At the r²SCAN level, N_{i} in Sc3TiN4 (Cmmm) shows a binding energy (BE) of one additional N atom of -3.06 eV, a relaxation volume Ω_rel of an interstitial nitrogen atom of 12.6 Å³ and a difference in total cell magnetic moment (with minus without one interstitial N atom) of 0.46 μB.
According to RPBE, an YMg3Ga2(100) slab (Immm) (slab: large) has a DFT (RPBE) adsorption energy for Cl* of -2.657 eV.
At the r2SCAN+rVV10 level, Sr2Bi (I4/mmm) shows a magnetic moment per atom of 0.00 Bohr magnetons per atom.
At the r2SCAN+rVV10 level, Hf4PtAg (P4/mmm) shows a formation energy of -0.45 eV atom⁻¹.
At the r2SCAN+rVV10 level, chalcopyrite LISe (I-42d) shows a Wulff shape elongation of 1.14, a Wulff shape flatness of 1, a dominant facet family's share of the equilibrium crystal shape (ECS) area of 43 %, an area-weighted mean surface energy from the Wulff construction of 0.58 J/m2, a formation energy of a 5 nm nanoparticle of -0.906 eV atom⁻¹ and a sphericity of the Wulff shape of 0.928.
According to r²SCAN, Sr2CuO2Cl (R-3m) has a self-trapped hole level depth of 1.13 eV and a hole self-trapping energy of 0.51 eV.
According to r²SCAN, Nb3ZnN (Cmcm) has a compression modulus of 213 GPa.
According to r²SCAN, Pr5Bi4Te (I4/m) has a density of 7.95 g/cm³, an E_compound − E_competing phases of -1 meV/atom and a DOS at EF of 0.25 per eV per atom.